At the hybrid DFT (HSE06) level, monoclinic KCN5O2 in Cc, monoclinic (-1.5% biaxial strain in (001), no Poisson relaxation) shows a calculated band gap of 4.34 eV. According to hybrid DFT (HSE06), In4N2AsSb in P-4m2 (+1.5% uniaxial strain along [100], other dimensions held) has a calculated band gap of 0.00 eV. According to v2-sregTM, YNi3B2 in P6/mmm has a calculated band gap of 0.00 eV. According to GW (G₀W₀@r²SCAN), orthorhombic ordered Ga0.5Al0.5P0.5As0.5 in Pmm2, orthorhombic has a calculated band gap of 1.96 eV. At the HSE03 level, orthorhombic CrRu3 in Pmm2, orthorhombic shows a calculated band gap of 0.00 eV. At the GLLB-SC level, monoclinic MgGa2Se3Te in C2, monoclinic shows a calculated band gap of 2.63 eV. At the vdW-DF-C09 level, tetragonal Rb3NbO4 in I-42m, tetragonal (ε_biax = +4.5% in the (100) plane) shows a calculated band gap of 3.24 eV. According to DFT (r2SCAN), rhombohedral Cu3VSSe3 in R3m, rhombohedral has a calculated band gap of 1.00 eV. According to HSE12s, TiRh in P4/mmm has a calculated band gap of 0.00 eV. Measurements on TiRh (phase not stated) find a band gap of 0 eV (a metal, no gap). At the AM05 level, orthorhombic Rh3AgCu2Al2 in Pmmm, orthorhombic shows a calculated band gap of 0.00 eV. According to r²SCANh, cubic ordered Cd0.25Hg0.75S in P-43m, cubic (ε_biax = -3% in the (110) plane) has a calculated band gap of 0.70 eV. According to hybrid DFT (HSE06), cubic K2MnI6 in Fm-3m, cubic has a calculated band gap of 0.00 eV. At the hybrid DFT (HSE06) level, rhombohedral ordered Sn0.5Ge0.5Sc2Se4 in R3m, rhombohedral shows a calculated band gap of 1.47 eV. At the HSE06+D3(BJ) level, C8H6N2O2Se4 in P-1 (on the lattice of C8H6N2O2S4) shows a calculated band gap of 1.11 eV. According to non-SCC DFTB+LJ (tight binding), monoclinic C20H18 in C2, monoclinic (under an applied pressure of 1.5 GPa) has a calculated band gap of 3.66 eV. At the hybrid DFT (HSE06) level, trigonal Gd2CN2O2 in P-3m1, trigonal (cell parameters taken from Nd2CN2O2) shows a calculated band gap of 4.90 eV. At the GW (G₀W₀@r²SCAN) level, trigonal ordered SnTe0.25S1.75 in P3m1, trigonal (+3% biaxial strain in (0001), no Poisson relaxation) shows a calculated band gap of 1.73 eV. At the HSE03 level, tetragonal Ni5Co2Sn in I4/mmm, tetragonal shows a calculated band gap of 0.00 eV. At the DFT (LDA) level, tetragonal tellurium(IV) oxide in P42/mbc, tetragonal shows a calculated band gap of 3.41 eV. Experiment gives TeO2 (amorphous) an optical gap of 3.79 eV (bulk glass). According to r²SCAN0, Rb2ZnS2 in Ibam has a calculated band gap of 4.61 eV. According to MS-B86bl, monoclinic ordered NbSe0.5S0.5 in Cm, monoclinic (ε_biax = +2% in the (001) plane) has a calculated band gap of 0.00 eV. According to hybrid DFT (HSE06), M'-lutetium orthotantalate in P2/c, monoclinic (ε_biax = -2% in the (100) plane) has a calculated band gap of 5.59 eV. At the r²SCAN+D3(BJ) level, P3AsS6 in P21/m shows a calculated band gap of 0.43 eV. According to HISS, orthorhombic Ru2CoAgAl6 in Amm2, orthorhombic has a calculated band gap of 0.00 eV.